Calculated properties

[r2SCAN+rVV10] adsorption structure of TaF5 on bare, non-hydroxylated α-Al2O3(0001), not dissociated, surface concentration 0.73E14 cm-2 (remark: not checked against measurements; counts from the monomer, though the vapour can be largely dimers): adsorption energy (negative if bound) = -4.62 eV